NbPdSi (Pnma), (110) surface, 4.9 Å film | PET-OMAD-S (machine-learned potential) | surface energy σ 2.32 J/m²
MgY2Sc (P4mm), (110) surface, 12.4 Å film | HISS (remark: doubtful: it includes the strain energy of another functional's geometry) | surface energy σ 1.02 J/m²
Ba2AuP (11-20) surface (R3m), thickness t = 9.1 Å | BEEF-vdW (remark: doubtful: it includes the strain energy of another functional's geometry) | surface energy σ 0.51 J/m²
MgCoB (100) surface (P4/nmm), thickness t = 10.5 Å | PBEsol | surface energy σ 2.17 J/m²
SrAu2AgZn2 (P-3m1), (11-20) surface, 8.9 Å film | LDA (remark: doubtful: it includes the strain energy of another functional's geometry) | surface energy σ 1.36 J/m²
RbSr2BiO5 (100) surface (Immm), thickness t = 8.5 Å | MACE-MPA-0 (machine-learned potential) | surface energy σ 0.60 J/m²
Ti2ZnO (001) surface (Cmcm), thickness t = 10.3 Å | HSE12s (remark: doubtful: it includes the strain energy of another functional's geometry) | surface energy σ 1.36 J/m²
NaAg2Cl3 (100) surface (I4/mmm), thickness t = 9.7 Å | AM05 (remark: doubtful: it includes the strain energy of another functional's geometry) | surface energy σ 0.35 J/m²
NbRhNi (100) surface (Amm2), thickness t = 17.3 Å | LDA (remark: doubtful: it includes the strain energy of another functional's geometry) | surface energy σ 2.74 J/m²
MoPt8 (100) surface (I4/mmm), thickness t = 8.3 Å | MEAM (force field) | surface energy σ 2.30 J/m²
SrAg2GeS4 (001) surface (I222), thickness t = 7.6 Å | HSE06 | surface energy σ 0.28 J/m²
ScAgSn (11-20) surface (P-6m2), thickness t = 9.3 Å | SCAN (remark: doubtful: it includes the strain energy of another functional's geometry) | surface energy σ 1.20 J/m²
Nb6VPt (100) surface (I4/mmm), thickness t = 4.6 Å | HSE06 (remark: doubtful: it includes the strain energy of another functional's geometry) | surface energy σ 2.37 J/m²
La2ScTe2S2 (100) surface (I4/mmm), thickness t = 9.5 Å | HSE06 (remark: doubtful: it includes the strain energy of another functional's geometry) | surface energy σ 0.45 J/m²
SrAuP (Immm), (100) surface, 6.4 Å film | r2SCAN+SOC (remark: doubtful: it includes the strain energy of another functional's geometry) | surface energy σ 0.97 J/m²
Ni4Cu4Zn (001) surface (I4/mmm), thickness t = 3.6 Å | r2SCAN | surface energy σ 2.08 J/m²